When a complex of a magnesium-on-boron substitution and the nitrogen vacancy in h-boron nitride in P63/mmc (at the measured lattice, charge +1, spin 1/2, about Cs symmetry, nucleus: N with 2 B at 1.42 Å and 1 Mg at 1.98 Å, with the most spin, mean of 2 alike) is calculated with PBEsol on HSE06 geometries, the isotropic part of the nitrogen-14 hyperfine tensor is 32.9 MHz, the axial part b of the ¹⁴N hyperfine interaction (A∥ = a_iso + 2b) is 18.1 MHz, the ¹⁴N quadrupole coupling constant e²qQ/h is 1.85 MHz and the Voronoi spin population of the atom is 0.358 electrons.
When a complex of an yttrium-on-aluminum substitution and a zirconium-on-aluminum substitution in aluminium nitride (AlN) (charge 0, spin 1/2, about Cs symmetry, nucleus: N with 3 Al at 1.88 to 1.90 Å, 1 Zr at 2.15 Å and 1 Y at 2.93 Å, 2.15 Å from the atom with the most spin) is calculated with r2SCAN on HSE06 geometries (remark: in a test radical the isotropic part was over 25% off the all-electron value), the isotropic part of the nitrogen-14 hyperfine tensor is 1.40 MHz and the axial part b of the ¹⁴N hyperfine interaction (A∥ = a_iso + 2b) is 2.21 MHz.
We ran PBEsol on HSE06 geometries on a nitrogen antisite on the gallium site in gallium mononitride (GaN) (charge -2, spin 1, about C1 symmetry, nucleus: N with 1 N at 1.27 Å and 1 Ga at 1.91 Å, part of the defect and with the most spin) (remark: the state is in doubt; the ground state is unsure) and found that its isotropic part of the nitrogen-14 hyperfine tensor is 29.4 MHz, its axial part b of the ¹⁴N hyperfine interaction (A∥ = a_iso + 2b) is -13.0 MHz, its ¹⁴N quadrupole coupling constant e²qQ/h is -0.48 MHz and its Voronoi spin population of the atom is 0.945 electrons.